[PBE] Sn2ZrCaSi2 (Imm2, no. 44): mean atomic volume = 23.8 Å^3/atom
[r2SCAN+rVV10] Fe4Co3Ni (Im-3m): mean atomic volume = 11.3 Å^3/atom